{"compound": "La4Pd2O", "space_group": "I4/mmm", "method": "r²SCAN", "magnetic moment [μB per atom]": 0.04}
{"compound": "Bi3In3Sc10", "space_group": "P-62m", "method": "r²SCAN", "magnetic moment [μB per atom]": 0.08}
{"compound": "Ba2CuF7", "space_group": "C2/c", "method": "r²SCAN", "magnetic moment [μB per atom]": 0.00}
{"compound": "Hf2YZn9", "space_group": "R-3m", "method": "r²SCAN", "magnetic moment [μB per atom]": 0.15}
{"compound": "FeMn3S4", "space_group": "P-43m", "method": "r²SCAN", "magnetic moment [μB per atom]": 0.12}
{"compound": "NaO6V3", "space_group": "P-1", "method": "r²SCAN+U", "magnetic moment [μB per atom]": 0.40}
{"compound": "C16H14CoN2O5", "space_group": "P-1", "method": "r²SCAN+rVV10", "magnetic moment [μB per atom]": 0.00}
{"compound": "Ga2MnRh4V", "space_group": "P4/mmm", "method": "r²SCAN", "magnetic moment [μB per atom]": 0.76}
{"compound": "FeMgSc4", "space_group": "F-43m", "method": "r²SCAN", "magnetic moment [μB per atom]": 0.07}
{"compound": "Co3Ti2V", "space_group": "P-3m1", "method": "r²SCAN", "magnetic moment [μB per atom]": 0.67}
{"compound": "IrO6Rb4", "space_group": "R-3c", "method": "r²SCAN", "magnetic moment [μB per atom]": 0.09}
{"compound": "Ag4CuF7", "space_group": "C2/m", "method": "r²SCAN", "magnetic moment [μB per atom]": 0.17}
{"compound": "CsGdHgS3", "space_group": "Cmcm", "method": "r²SCAN+rVV10", "magnetic moment [μB per atom]": 0.00}
{"compound": "ordered La2Ga0.5Al0.5", "space_group": "C2/m", "method": "r²SCAN", "magnetic moment [μB per atom]": 0.00}
{"compound": "NiSe2TeY4", "space_group": "P2/m", "method": "r²SCAN+rVV10", "magnetic moment [μB per atom]": 0.00}
{"compound": "AuIn2O8Pu", "space_group": "C2/m", "method": "r²SCAN", "magnetic moment [μB per atom]": 0.00}
{"compound": "LaCoCuGe2", "space_group": "I-4m2", "method": "r²SCAN", "magnetic moment [μB per atom]": 0.35}
{"compound": "HfO4V", "space_group": "P2/c", "method": "r²SCAN+U", "magnetic moment [μB per atom]": 0.00}
{"compound": "CoSn4", "space_group": "Ccce", "method": "r²SCAN", "magnetic moment [μB per atom]": 0.00}
{"compound": "RbCuPuTe3", "space_group": "Cmcm", "method": "r²SCAN+rVV10", "magnetic moment [μB per atom]": 0.00}
{"compound": "Br4FeKRb", "space_group": "P-1", "method": "r²SCAN+U+rVV10", "magnetic moment [μB per atom]": 0.00}
{"compound": "EuIn2Y", "space_group": "P4/mmm", "method": "r²SCAN", "magnetic moment [μB per atom]": 0.00}
{"compound": "AmCl6CuRb2", "space_group": "C2/m", "method": "r²SCAN+rVV10", "magnetic moment [μB per atom]": 0.00}
{"compound": "Au2MnSn6", "space_group": "Immm", "method": "r²SCAN", "magnetic moment [μB per atom]": 0.39}
{"compound": "CeU4CN4", "space_group": "R-3m", "method": "r²SCAN", "magnetic moment [μB per atom]": 0.00}
{"compound": "B2MnRu5Sc2", "space_group": "P4/mbm", "method": "r²SCAN", "magnetic moment [μB per atom]": 0.21}
{"compound": "silver ferrite (AgFeO2)", "space_group": "C2/c", "method": "r²SCAN+U", "magnetic moment [μB per atom]": 0.00}
{"compound": "CoRh2Se4", "space_group": "C2/m", "method": "r²SCAN", "magnetic moment [μB per atom]": 0.00}
{"compound": "BaMn2AsN2", "space_group": "P-1", "method": "r²SCAN", "magnetic moment [μB per atom]": 0.00}
{"compound": "FeLa2LiO6", "space_group": "R-3", "method": "r²SCAN+U", "magnetic moment [μB per atom]": 0.00}
{"compound": "copper(II) tantalate (CuTa2O6)", "space_group": "Immm", "method": "r²SCAN", "magnetic moment [μB per atom]": 0.00}
{"compound": "Ba6Ga2O", "space_group": "P2_1/c", "method": "r²SCAN", "magnetic moment [μB per atom]": 0.12}